Computed values

Within OFR2, Mn2FeAs [F-43m] (remark: doubtful) is found to have a calculated band gap of 0.0 eV.